Task: estimate the DFT (r2SCAN) result for diffusion of the pair of substitutional S and a vacancy on Si sites along the Σ11 (113)[1-10] symmetric tilt grain boundary in fluorite CoSi2 (remark: not checked against measurements).
Answer: ΔE_seg (reference: same defect in bulk CoSi2, negative = segregation favored) -1.52 eV